Computed values

formula & symmetry & system & method & remark & calculated bandgap energy [eV] & observed \\
\hline
HfZrVS$_6$ (hafnium zirconium vanadium sulfide) & #149 & ultrathin sheet, 1-layer-thick film & HSE06+D3(BJ) & doubtful & 0.8 & - \\
ErNiAl intermetallic & #189 & - & HSE06 & - & 0.0 & - \\
BaAgSeF & P4/nmm & (100) surface, 4.3 Å film & optPBE-vdW & - & 1.1 & - \\
GeTe2 & P41212 & - & LC-ωPBE & - & 5.5 & GeTe2 (amorphous): optical gap 0.85 eV (film, as-deposited, 100 nm thick, Tauc plot) \\